Calculated properties

r2SCAN predicts that monoclinic Pd$_{3}$Cu$_{2}$Ag$_{2}$ (space group C2/m) has a volume per atom of 15 Å³/atom.